Calculated properties

Crystal; Space group; System; Method; net magnetic moment μ [μB/atom]
GePu; Pnma, #62; +1.5% biaxial strain parallel to (100); HSE12; 2.91